{"compound": "TiNbWAl", "space_group": "I4/mmm", "method": "optB88-vdW", "remark": "doubtful: it includes the strain energy of another functional's geometry", "E_mix (ref. Ti2WAl and Nb2WAl, both P4/mmm) [meV atom⁻¹]": -23.92}